* 4H-SiC (space group P63mc), Be on C's site, 4H polytype, charge +1, spin 3/2, on the quasi-cubic site of C, about C3v symmetry, nucleus: C with 4 Si at 1.85 to 1.90 Å, 3.09 Å from the atom with the most spin, mean of 3 alike: HSE06 (remark: this charge is never the stable one) isotropic ¹³C hyperfine coupling a 7.15 MHz, axial ¹³C hyperfine coupling b (A∥ = a + 2b) 2.25 MHz, net spin on the atom (in its Voronoi cell) 0.063 electrons, net s spin on the atom (in its PAW sphere) 0.004 electrons, net p spin on the atom (in its PAW sphere) 0.034 electrons